Within r2SCAN, W migration by the interstitial mechanism in Si2N2O (Cmc21) (path: the lowest for long-range travel along one line, charge +2) (remark: a change of spin could lower the barrier; a rival form or path lies close; the supercell may bias an open shell's anisotropy; a doubtful electronic state; it may have changed its form; not checked against measurements) is found to have an Em at -2% biaxial (001) in-plane strain of 1.268 eV.